Compound, Space group, Case, Theory, Remark, Lattice thermal conductivity perpendicular to the c axis at 300 K [W m⁻¹ K⁻¹], Lattice thermal conductivity along the c axis at 300 K [W m⁻¹ K⁻¹]
4H-silicon carbide, P63mc, "niobium atom occupying a silicon lattice site (NbSi), polytype 4H, cubic (k) Si site, charge state +1, N_def = 1E20 cm^-3, carrier scattering of phonons omitted", r²SCAN + T-matrix and Boltzmann transport, this method missed its lab check on dopants that give free carriers; the defect's scattering is probably a little low, 180, 154